DFT results

La3N2 [R-3m]; r2SCAN+D3(BJ); ΔEf -1.28 eV per atom
In6TiHfSc4 [I4/mmm]; DFT-PBEsol; ΔEf -0.40 eV per atom
GaSc7N8 [Cmmm]; PET-OMat-S (machine-learned potential); ΔEf -1.71 eV per atom
Cu2InGaS4 [I-4]; DFT-r2SCAN; ΔEf -0.69 eV per atom
Ga2Ca2S5 [P-3m1]; r2SCAN+rVV10 (remark: doubtful: it includes the strain energy of another functional's geometry); ΔEf -1.53 eV per atom
Mg2K3F7 [I4/mmm]; DFT-PBEsol; ΔEf -3.20 eV per atom
Zn2Mg3Te5 [I-4m2]; PET-OMat-S (machine-learned potential); ΔEf -0.71 eV per atom
NbW4Ta3 [Pmm2]; PET-OMAD-S (machine-learned potential); ΔEf 0.06 eV per atom
AuCa2N [R3m]; DFT-HSE06 (remark: doubtful: it includes the strain energy of another functional's geometry); ΔEf -0.73 eV per atom
SnMgLi2Te4 [P2/m]; mBEEF; ΔEf -0.64 eV per atom
CsInCl2 [C2/c]; DFT-PBEsol; ΔEf -1.41 eV per atom
NbNa7O6 [R3]; DFT-r2SCAN; ΔEf -1.89 eV per atom